According to HISS, an As dangling bond (backed by two Ga and one As) near the interface of Al2O3 on As-terminated GaAs(001) (1.2 Å into the GaAs from interface 1, the upper As-terminated (001) face of GaAs against Al2O3, total charge +1, reaction: As-H + H in a bond of the channel → bare As + H2) (remark: one path at one site in one model; a route with other bond changes is lower; the bonds that change differ from those named; an end point may not be fully relaxed; not checked against measurements) has an E_saddle w.r.t. isolated dangling bond (q = 0) + H2(g) + hole at the GaAs VB edge of 1.56 eV. At the HISS level, an As dangling bond (backed by three Ga) near the interface of HfO2 on GaAs(110) (1.2 Å into the GaAs from interface 2, the lower (110) face of GaAs against HfO2, total charge +1, reaction: among the atoms of As-H + H on an anion, a step that breaks As-H and O-H and forms As-H and As-H) (remark: one path at one site in one model; a more direct path may be much lower; not checked against measurements) shows an E_saddle w.r.t. isolated dangling bond (q = 0) + H2(g) + hole at the GaAs VB edge of 0.85 eV.